First-principles data

compound & space group & case & method & remark & result \\
\hline
Cd3 Se1 Te3 Zn1 & Pmm2, orthorhombic & Al$_{\mathrm{Cd}}$ (next to 1 Se and 3 Te), 1 in 12 & DFT-LDA & doubtful: it includes the strain energy of another functional's geometry & energy of substitution 0.4 eV \\
Cu1 O5 Ru1 Sr1 & C2/c, monoclinic & neutral Va$_{\mathrm{Sr}}$, 32-atom cell, from the pure elements & PET-OMat-S (machine-learned potential) & - & formation energy E$_{f}$ 7.1 eV \\
In4Al3Sb7 & Cm & neutral O interstitial, 42-atom cell, from the pure elements & SevenNet-0+D3(BJ) (machine-learned potential) & - & formation energy E$_{f}$ -2.6 eV \\
(100)-oriented Au1 La1 Pt1 Si2 surface & P4/nmm, tetragonal & 10.8 Å film & r2SCAN meta-GGA & - & calculated band gap E$_{g}$ 0.0 eV \\
N4 Nb7 Ta1 & P3m1, trigonal & - & optB88-vdW & - & electronic DOS in a window of about ±0.4 eV centered on the Fermi energy 0.435 states/eV per atom \\
Mn1 S4 Se2 Ta2 & P3m1, trigonal & vanadium replacing Ta (site 1 of 2), 1 in 8 & rVV10 & not the ground state & electronic DOS in a window of about ±0.4 eV centered on the Fermi energy 0.577 states/eV per atom; spin polarisation near the Fermi level -9.83 %; net spin magnetisation per cell 11.43 μB; maximum spin magnetic moment on a single atom 2.573 μB \\
Cl1 Cr1 S1 & Pmmn, orthorhombic & - & LDA+U & - & total magnetic moment per atom 1.0 μB/atom \\
Fe4 S3 Se3 & R32, rhombohedral & - & PBEsol+SOC & doubtful: the cell and its end members may not have kept one structure & Fe$_{2}$Se$_{3}$–Fe$_{2}$S$_{3}$ mixing energy (R$\bar{3}$c endmembers as reference) 15.62 meV atom⁻¹ \\